LAK on r²SCAN geometries predicts that a Zn atom (bonded to 4 O at 1.90 to 2.10 Å) in amorphous In-Zn mixed oxide with a molar In-to-Zn ratio of 1:3 (quenched structure 3, no defects) (remark: such values missed their lab check; a learned potential made the glass; the sign means little, as η is near 1) has a quadrupole coupling C_Q of ⁶⁷Zn of -18.5 MHz.
r²SCAN-D4/SMD//B3LYP-D4 gives the aqueous cleavage of the Hf-O bond of Hf(OH)3-OTi(OH)3 (a cluster model of doped or mixed HfO2) by HCl (3 additional explicit water molecules, 1 M preassociated etchant, incoming ligand binds to the metal first) (remark: this method missed its lab check; includes the metal's uptake of water; the metal may hold too few waters; forms with a further bridge, which can be much lower, were left out) a Gibbs energy of the reactant complex relative to the separated reactants (25 °C) of -81.9 kJ/mol, a Gibbs energy of the first transition state relative to the separated reactants (Hf-Cl forms, 25 °C) of -47.7 kJ/mol, a Gibbs energy of the first intermediate relative to the separated reactants (with the bond whole and a new group other than water on the metal, 25 °C) of -80.2 kJ/mol, a Gibbs energy of the second transition state relative to the separated reactants (H transfer, 25 °C) of -42.7 kJ/mol, a Gibbs energy of the second intermediate relative to the separated reactants (with the bond whole and a new group other than water on the metal, 25 °C) of -48.3 kJ/mol and a Gibbs energy of the third transition state relative to the separated reactants (Hf-O breaks, 25 °C) of -7.8 kJ/mol.
RPBE gives PdAl (P213) (remark: not checked against measurements) a Schottky defect formation energy per formula unit (defects far apart) of 3.06 eV, an antisite pair formation energy (defects far apart) of 2.87 eV, a Pd Frenkel pair formation energy (defects far apart) of 4.58 eV and a Al Frenkel pair formation energy (defects far apart) of 4.99 eV.
DFT (r2SCAN) predicts that the Al_Hf substitutional defect in an Pt(111)/amorphous HfO2/Pt(111) metal-insulator-metal stack (site in the amorphous HfO2 film with 6 O bonds, 3.1 Å from the electrode's outermost plane at interface 1, 9.9×10¹³ cm⁻²) (remark: one site in one model; only its sign was checked against measurements) has a shift of the electron barrier (positive if the effective work function rises) of 0.17 eV.
DFT (r2SCAN) gives an O atom (bonded to 2 Ga and 1 Zn; 2.76 Å from the defect) at an O vacancy (charge +2; the missing O was bonded to 2 Ga and 1 Zn; nearest metals Zn at 2.6 Å, Ga at 2.9 Å, Ga at 3.0 Å, Ga at 3.1 Å and Ga at 3.2 Å) in amorphous Ga-Zn oxide (Ga:Zn = 2:1) (remark: not checked against measurements; a learned potential made the glass; without the cell's charged background, about 0.2 eV higher per unit of positive charge; with the core hole its sign may differ) an initial-state O 1s binding-energy shift (relative to its element's mean in the defect-free film) of 0.20 eV and an initial-state O 1s binding-energy shift (relative to the same atom without the defect) of 0.36 eV.
hybrid DFT (HSE06) gives polar o-ZrO2 co-doped on the cation sublattice with Gd (12.5%) and Nb (12.5%) (stress-free, one Zr24Gd4Nb4O64 SQS, monodomain, 1 = long axis, 3 = polarization direction with fluorite as the nonpolar reference) (remark: not checked against measurements; the polar phase is strongly distorted; uncertain, as one strain is very soft) a piezoelectric constant d33 of -4.2 pm/V, a piezoelectric constant d31 of -13.2 pm/V, a piezoelectric constant d32 of -3.7 pm/V, a piezoelectric constant d15 of -21.9 pm/V and a piezoelectric constant d24 of 14.6 pm/V.
ωB97M-V/SMD//B3LYP-D4 with no outer waters predicts that the aqueous equilibrium [Ru(H2O)6]³⁺ + C6H4N3⁻ ⇌ [Ru(C6H5N3)(OH)(H2O)4]²⁺ + H2O (ligand, in any protonation state: benzotriazole) (remark: this method missed its lab check; the method's mean absolute error on like measurements is 8.1 log units) has a log10 of the binding constant at 25 °C of 25.4 and a standard Gibbs energy of reaction at 25 °C of -144.8 kJ/mol.
RPBE//r²SCAN+rVV10 predicts that the ligand transfer F* + Al(CH3)3 → CH3* + AlF(CH3)2, which hands CH3 to a top In atom (originally bonded to 3 O and 3 F) on fluorine-terminated bixbyite-type In2O3(111) with a F surface density of 3.4 nm⁻² (1.78 nm² surface cell) (remark: not checked against measurements) has an adsorption energy before reaction (negative if bound) of -0.25 eV, a reaction energy (from the separated reactants to the separated products) of -0.03 eV, a reaction energy (from the separated reactants to the adsorbed products, before desorption) of -1.20 eV and a desorption energy of the gaseous product of 1.17 eV.
CCSD(T) with measured sublimation enthalpies predicts that the reaction MoOF4(g) + 3 CO(g) → Mo(s) + 2 CF2O(g) + CO2(g) has a reaction enthalpy at 298 K of 0.29 eV.
hybrid DFT (HSE06) predicts that the V_O–F_O complex in monoclinic hafnium oxide (lowest-energy configuration for each charge state) (remark: the supercell may bias an open shell's anisotropy; not checked against measurements) has a slope of the formation energy with tensile biaxial strain in the (001) plane (charge 0) of -17 meV/% and a slope of the formation energy with tensile strain under uniaxial stress along [100] (charge 0) of -4 meV/%.
RPBE on rescaled r²SCAN geometries gives a free-standing (110) slab, 0.63 nm thick, of rhodium aluminide (RhAl) (Pm-3m, cubic) (thickness: 3 atomic layers, top-side adsorbate: ordered Cl at 8 atoms/nm², temperature: 300 K, transport direction: [1-10]) (remark: not checked against measurements; the adsorbed atoms are so close that they probably repel and overlap) a ballistic conductance per width (Fermi level shifted by -0.2 eV) of 2.41 G₀/nm, a ballistic conductance per width (Fermi level shifted by -0.1 eV) of 3.00 G₀/nm, a ballistic conductance per width (Fermi level shifted by +0.1 eV) of 3.03 G₀/nm and a ballistic conductance per width (Fermi level shifted by +0.2 eV) of 2.65 G₀/nm.
transition-state theory on r²SCAN+rVV10 predicts that one CH4 molecule in hydrogenated amorphous silicon carbide (SiC:H) with 42% H (modelled as Si40C44H60) (at one cell's bottleneck, centred 1.52 Å from the nearest atom of the undisturbed glass, closest contact H to H 1.77 Å) (remark: not checked against measurements; the glass is a bond-switching model; a lower path may be missing; uncertain by an order of magnitude or more; a real film may be far more permeable) has a log10 of the permeability in mol/(m s Pa) (that cell's, dilute gas, 25 °C) of -41.6, a log10 of the permeability in mol/(m s Pa) (that cell's, dilute gas, 200 °C) of -31.9 and a log10 of the permeability in mol/(m s Pa) (that cell's, dilute gas, 400 °C) of -26.9.